compound  symmetry  case  method  mean Bader charge on 4 O atoms at 1.9 Å from the defect centre [e]  q_Bader(Si) for one atom 3.2 Å from the defect center [e]  mean Bader charge on 3 Si atoms at 3.3 Å from the defect centre [e]  q_Bader(O) for one atom 3.4 Å from the defect center [e]  mean Bader charge on 2 O atoms at 3.5 Å from the defect centre [e]  mean Bader charge on 3 O atoms at 3.6 Å from the defect centre [e]
alpha-quartz SiO2  P3221  Hf on Si's site, charge 0  DFT (r2SCAN)  -1.44  3.22  3.22  -1.62  -1.62  -1.62